Task: estimate the PET-OMAD-S (machine-learned potential) result for C15 NaPt2 (remark: without LO-TO splitting).
Answer: highest optical phonon frequency at Γ 250 cm⁻¹

Q: What does HSE06@PBE give for tetragonal ordered AlP0.5As0.5 (P-4m2) (ε_biax = -1% in the (001) plane)?
A: The theoretical direct band gap is 2.162 eV.

Q: What does DFT-PBEsol give for V2WCN2 (P3m1) (remark: doubtful)?
A: The phonon-limited basal-plane resistivity at room temperature is 23.81 μΩ cm, the ρph(300 K) along c is 71.41 μΩ cm, the e-ph coupling constant is 0.146 and the average distance an electron travels between collisions at room temperature is 11.47 nm.

Task: estimate the DFT-PBEsol result for rhombohedral PtAl (R-3m).
Answer: N(E) within ~0.2 eV of EF 0.265 states/eV per atom, mean Fermi speed 9.819 10⁵ m/s, Drude ħω_p (rms average over x, y and z) 7.063 eV, in-plane Drude plasma frequency 6.048 eV, Drude ħω_p (c-axis component) 8.747 eV and orientation-averaged ρλ product 10.57 10⁻¹⁶ Ω m²